crystal	space group	case	functional	remark	result
bare InP(110)	-	reaction H2 → H* + H* (dissociative adsorption), 1.47 nm² cell	transition-state theory on r²SCAN+rVV10	this method missed its lab check on barriers	log10 of the number of barrier crossings per second per free site from the gas at 1 Torr, 100 °C -13.9; log10 of the number of barrier crossings per second per free site from the gas at 1 Torr, 200 °C -10.1; log10 of the number of barrier crossings per second per free site from the gas at 1 Torr, 300 °C -7.6; log10 of the number of barrier crossings per second per free site from the gas at 1 Torr, 400 °C -5.9
(0001) face of beta-Si3N4 bearing 6.0 fluorine atoms and 6.0 NH groups per square nanometer	-	etch step (*N)SiF3 + COF2(g) → *N(COF) + SiF4(g) (COF2 breaking the last Si-N back bond; once the site has reacted with 2 HF), 1.50 nm² cell	transition-state theory on RPBE//r²SCAN+rVV10	r2SCAN+rVV10 missed its lab check on barriers	decadic logarithm of the barrier-crossing frequency per vacant site in s⁻¹ from the gas at 1 Torr and 25 °C -49.5; decadic logarithm of the barrier-crossing frequency per vacant site in s⁻¹ from the gas at 1 Torr and 250 °C -28.2; decadic logarithm of the barrier-crossing frequency per vacant site in s⁻¹ from the gas at 1 Torr and 600 °C -16.6
gaseous Si(OMe)3(Me-amd)	-	name: (N,N'-dimethylacetamidinato)trimethoxysilane	binary-encounter-Bethe (BEB) theory on G0W0 levels//ωB97X-D3(BJ)	not checked against measurements	total electron-impact ionization cross section at 10 eV 0.334 Å²; total electron-impact ionization cross section at 12 eV 1.34 Å²; total electron-impact ionization cross section at 15 eV 4.06 Å²; total electron-impact ionization cross section at 20 eV 11.0 Å²; total electron-impact ionization cross section at 30 eV 21.6 Å²; total electron-impact ionization cross section at 50 eV 30.8 Å²
hafnon (hafnium silicate)	-	hafnium-site iron, net spin 5 μB at charge -1 and 4 μB at charge -2	DD-r²SCAN	such values missed their lab check	Franck–Condon shift dFC in charge state -1, from the geometry of charge state -2 0.98 eV; Huang–Rhys factor on the q = -1 potential energy surface, starting from the q = -2 structure 17; effective phonon energy ħΩ in charge state -1, along the -1/-2 configuration coordinate 48 meV; Franck–Condon shift dFC in charge state -2, from the geometry of charge state -1 0.97 eV; Huang–Rhys factor on the q = -2 potential energy surface, starting from the q = -1 structure 17; effective phonon energy ħΩ in charge state -2, along the -1/-2 configuration coordinate 47 meV
amorphous InGaO_x (In/Ga = 3/1)	-	In atom (bonded to 5 O; to 6 O without the defect; 3.38 Å from the defect) at interstitial H (charge -1; as a hydroxyl; nearest metals In at 2.3 Å, In at 2.4 Å, In at 2.7 Å, In at 2.9 Å and In at 2.9 Å)	DFT-r2SCAN	not checked against measurements; a learned potential made the glass; metals trap two of the electrons, and in HSE06 such forms are almost never as stable as charge +1; without the cell's charged background, about 0.2 eV higher per unit of positive charge; with the core hole its sign may differ	In 1s XPS binding energy shift (initial-state approximation) referenced to the mean of all In sites in the defect-free film 0.23 eV; defect-induced initial-state shift in the In 1s binding energy of the same atom 0.36 eV
In-Ga-Zn oxide (amorphous, 4:1:1 metal atomic ratio)	-	O atom (bonded to 3 In; 2.15 Å from the defect) at interstitial H (charge -1; as a hydroxyl; nearest metals In at 2.6 Å, In at 2.7 Å, In at 2.8 Å, Zn at 3.2 Å and In at 3.2 Å)	HSE06 on r²SCAN geometries	such values missed their lab check; a learned potential made the glass; it may ionize in a larger cell; metals trap two of the electrons, and in HSE06 such forms are almost never as stable as charge +1	nuclear quadrupole coupling constant C_Q of ¹⁷O 3.29 MHz
16-formula-unit cell of α-PbO2-phase TiO2 containing 1 Er and 1 Ta in place of Ti atoms	-	lowest arrangement found, stress-free, space group P1	r²SCAN+rVV10	not checked against measurements; the α-PbO2-type cell's phonons weren't tested	smallest unit-cell parameter 4.593 angstrom; middle lattice parameter 4.930 angstrom; largest lattice constant 5.525 angstrom; volume per f.u. 31.28 Å³; maximum deviation of the atoms from their ideal crystallographic positions 0.32 angstrom
beta-Ga2O3	C2/m	C on O's site next to a vacancy of O, on the O site with 3 Ga neighbours at a mean 1.91 Å and the O site with 4 Ga neighbours at a mean 2.01 Å, net spin 0 μB at charge 0 and 1 μB at charge -1	DD-r²SCAN	one charge is never the lowest (negative U); one vibration describes it poorly; from an extrapolated curve; such barriers missed their lab check, and real ones can be far lower	height of the crossing point above the initial-state minimum in the configuration coordinate diagram, electron capture at q = 0 0.35 eV; activation barrier for capture of an electron at charge 0, Marcus model 0.22 eV